Computed values

Y<sub>2</sub>Sr<sub>2</sub>CP<sub>2</sub> (P-6m2, hexagonal) by DFT (PBEsol) → elastic constant C33 98.86 GPa, elastic constant C44 20.94 GPa